First-principles data

We ran DFT (PBEsol) on AlLuB2O6 (R-3, no. 148) and found that its elastic modulus C33 is 229.7 GPa, its elastic modulus C44 is 81.71 GPa, its median of the energy distribution of optical transitions is 11.25 eV, its polycrystalline Poisson's ratio ν (Hill average) is 0.285, its vL (polycrystal) is 7.403 km/s and its S-wave velocity of the polycrystalline material is 4.062 km/s.

When C6H4BCl3N2Se (C2/m, no. 12) is calculated with rVV10, the average electron effective mass is 2.62 m₀.

We ran DFT (r2SCAN) on layered perovskite VSr2O4 (under biaxial strain of -1% in the (100) plane) and found that its density of electronic states g(E) within roughly 0.2 eV on either side of the Fermi level is 0.294 states/eV per atom, its spin polarization near the Fermi level is 96.65 %, its maximum spin magnetic moment on a single atom is 0.991 μB, its strain energy per atom is 2.578 meV per atom and its half-trace of the in-plane stress tensor (compression negative) is -2.882 GPa.

We ran PET-OMAD-S (machine-learned potential) on CdAg2GeTe4 (I-42m, no. 121) (-4.5% axial strain in the [100] direction) and found that its cell volume per atom is 31.1 Å3/atom.

We ran SevenNet-l3i5 (machine-learned potential) on Ga2LiSc2 (P4/mbm, no. 127) (remark: doubtful: it relaxed to a cell whose proportions differ from the given one's by over 8%) and found that its softest optical mode frequency at q = 0 (negative if unstable) is 69.64 1/cm.

When PbCu2SiTe4 (I222) (on the lattice of BaCu2SiTe4) is calculated with DFT (PBEsol), the onset energy of strong light absorption (abs. coeff. 10/μm) is 1.284 eV, the reflectance at 589 nm is 46.21 %, the index of refraction at 589 nm is 4.011, the imaginary refractive index (589 nm) is 2.172, the index of refraction at 193 nm is 1.237 and the imaginary refractive index (193 nm) is 1.968.

When HfRu6Ge4 (P-6m2, no. 187) is calculated with hybrid DFT (HSE06), the calculated energy gap is 0.00 eV.

We ran HSE06+D3(BJ) on ZrSO (Pnma, no. 62) and found that its heat of formation is -2.69 eV per atom.

We ran DFT (LDA) on Bi2AsSeCl (I-4m2) and found that its softest optical mode frequency at q = 0 (negative if unstable) is -77.44 1/cm.

We ran MACE-MPA-0 (machine-learned potential) on Zr4MoGa (P4/mcc) and found that its heat of formation is -0.19 eV per atom.

When CaBi2ZrO6 (P-6m2) is calculated with SevenNet-l3i5 (machine-learned potential), the softest optical mode frequency at q = 0 (negative if unstable) is -163.7 1/cm.

When AlCuY2 (P4/mmm, no. 123) is calculated with MS1, the calculated energy gap is 0.00 eV.

We ran DFT (r2SCAN) on CaSnCl6 (P312) (remark: doubtful) and found that its average electron effective mass is 0.67 m₀.

We ran rev-vdW-DF2 on InLaS2 (R-3m, no. 166) (at 0.5 GPa) and found that its calculated direct band gap is 2.074 eV.

When ferruccite (sodium tetrafluoroborate) (+2.4% axial strain in the [001] direction) is calculated with GLLB-SC, the calculated direct band gap is 14.64 eV.

We ran DFT (LDA) on NbRb2O3F (I4mm, no. 107) and found that its cell volume per atom is 15.7 Å3/atom.

We ran r2SCAN-L on AlAgRhTi (I-4m2, no. 119) and found that its cell volume per atom is 15.4 Å3/atom.

We ran r2SCAN-L on Al4SiC4 (P63mc) (-1% biaxial strain in the (0001) plane) and found that its hole effective mass mh* harmonically averaged over directions is 1.083 m₀, its strain energy per atom is 3.628 meV per atom and its half-trace of the in-plane stress tensor (compression negative) is -5.053 GPa.

We ran r2SCAN+rVV10 on SnPdNiY2 (Imm2, no. 44) and found that its density of electronic states g(E) within roughly 0.2 eV on either side of the Fermi level is 0.552 states/eV per atom.

We ran DFT (r2SCAN) on Ga2Zn6Ag3BO12 (I222, no. 23) (under biaxial strain of +1.5% in the (010) plane) and found that its lattice parameter a is 4.894 angstrom, its b-axis lattice constant is 8.021 angstrom, its c is 14.57 angstrom, its D_calc is 6.145 g/cm3, its average nearest-neighbor distance is 1.870 angstrom and its shortest Zn–X distance (X in the first shell) is 1.987 angstrom.

When Y2TiAu6 (P6/mmm) is calculated with DFT (r2SCAN) (remark: doubtful), the density of electronic states g(E) within roughly 0.2 eV on either side of the Fermi level is 0.718 states/eV per atom.

We ran DFT (LDA) on Ba2Os3O8 (C2/m) and found that its density of electronic states g(E) within roughly 0.4 eV on either side of the Fermi level is 0.606 states/eV per atom.

We ran PET-OMAD-S (machine-learned potential) on V4TaZr (I2_12_12_1, no. 24) and found that its cell volume per atom is 15.3 Å3/atom.

When SnFe6Si (P4/mmm, no. 123) is calculated with MACE-MPA-0 (machine-learned potential), the compression modulus is 181 GPa.